Crystal  Space group  System  Functional  Result
NiTaF6  Fm-3m  -  r²SCAN  density 4.568 g/cm³; mean distance to the nearest neighbour 1.961 Å; lattice constant a 8.012 Å; mean distance from the Ni site to its 6 nearest neighbours 2.059 Å
MoTiSiGe₃  C2  -  GAM  calculated band gap 0.00 eV
C₃S₂ (tricarbon disulfide)  Cmce  at p = 1 GPa  HSE06+D3  lattice constant a 6.171 Å; lattice constant b 5.132 Å; lattice constant c 12.88 Å; density 1.631 g/cm³; mean distance to the nearest neighbour 1.379 Å; shortest distance from S to its first shell of neighbours 1.541 Å
γ'-MoC  P63/mmc  at 4 GPa  GGA-PBEsol  density of states within about 0.2 eV of the Fermi level 0.343 states/eV per atom